DFT results

When InBPSb (space group Pmm2) is calculated with r2SCAN, the volume is 21.5 Å³/atom. We ran PBEsol on Fr2AuCl5 (space group P4/mmm, no. 123) and found that its volume is 33.7 Å³/atom. When PtCu4 (space group I4/m, no. 87) is calculated with PBEsol, the volume is 12.2 Å³/atom. When beta-HfMo2O8 ((001) biaxial strain, ε = -1%) is calculated with PBEsol, the volume is 12.6 Å³/atom. We ran PET-OMAD-S+D3(BJ) (machine-learned potential) on AlPSe3 (space group C2/m, no. 12) and found that its volume is 23.0 Å³/atom. When LuMoO4Br (space group P-1) (-0.8% uniaxial strain along [001]) is calculated with PET-OMAD-S (machine-learned potential), the volume is 17.4 Å³/atom. We ran HSE06 on TaNb5S6 (space group P-31m, no. 162) ((0001) biaxial strain, ε = +1%) and found that its volume is 15.4 Å³/atom. When HfZrB4 (space group Pmmm, no. 47) is calculated with PET-OMAD-S (machine-learned potential), the volume is 9.9 Å³/atom. When LaNiCuGa (space group R3m) (-1.5% uniaxial strain along [1-100]) is calculated with MACE-MPA-0 (machine-learned potential), the volume is 19.0 Å³/atom. When Sr2CdSb2 (space group Cmc21, no. 36) is calculated with mBEEF, the volume is 34.4 Å³/atom. When TiPtS2Se2 (space group P3m1) (-3% uniaxial strain along [1-100]) is calculated with HSE06+D3(BJ), the volume is 19.0 Å³/atom. We ran HSE06 on CaAg3Ga (space group I4mm, no. 107) and found that its volume is 21.6 Å³/atom. We ran r2SCAN on GeC (space group R-3m, no. 166) ((0001) biaxial strain, ε = -1%) and found that its volume is 12.1 Å³/atom. We ran PET-OMat-S (machine-learned potential) on In3Al3NP5 (space group P3m1, no. 156) and found that its volume is 21.8 Å³/atom. When MgHg5Se4Te2 (space group P3m1, no. 156) ((0001) biaxial strain, ε = +1%) is calculated with r2SCAN, the volume is 31.4 Å³/atom. We ran PET-OMat-S (machine-learned potential) on Ge5SSe2Te2 (space group R3m, no. 160) ((0001) biaxial strain, ε = +1%) and found that its volume is 25.2 Å³/atom. We ran LDA on Mg2SnTe3 (space group Immm) and found that its volume is 26.9 Å³/atom. We ran r2SCAN on RhCd2 (space group P4/mmm, no. 123) and found that its volume is 20.7 Å³/atom. We ran HSE06 on OsGe (space group P213, no. 198) and found that its volume is 14.5 Å³/atom. When Ti4Si2CN (space group P-3m1, no. 164) is calculated with HSE06, the volume is 12.4 Å³/atom. We ran r2SCANh on FrCs3At4 (space group Im-3m) and found that its volume is 52.9 Å³/atom. When BaPdCdGa (space group R3m) (-1% uniaxial strain along [0001]) is calculated with PET-OMAD-S (machine-learned potential), the volume is 25.5 Å³/atom. We ran PET-OMAD-S (machine-learned potential) on Sn2Si3 (space group Cm, no. 8) and found that its volume is 25.0 Å³/atom. When CuGeF6 (space group P-1, no. 2) ((001) biaxial strain, ε = -0.5%) is calculated with SevenNet-0 (machine-learned potential), the volume is 12.6 Å³/atom.